{"compound": "La2InN (lanthanum indium nitride)", "space_group": "Cmcm", "system": "(151) surface plane", "method": "DFT-PBEsol", "surface formation energy [J m⁻²]": 0.91}
{"compound": "Ti-Ta-Ni compound Ti4Ta3Ni", "space_group": "Im-3m", "method": "DFT-r2SCAN", "shear modulus [GPa]": 43, "E [GPa]": 117}
{"compound": "La-Rh-Ga compound LaRhGa4", "space_group": "Cmcm", "method": "DFT-r2SCAN", "atomic volume [A^3/atom]": 19.1}
{"compound": "Fe-Co-Ga compound Fe2Co3Ga", "space_group": "P-3m1", "system": "gap: HSE06, wavelength: 365, period: 100, width: 30, height: 150", "method": "PBEsol, with independent particles", "thin-film refractive index (n) at λ = 365 nm": 1.77, "Im(ñ) of the film at 365 nm": 3.22}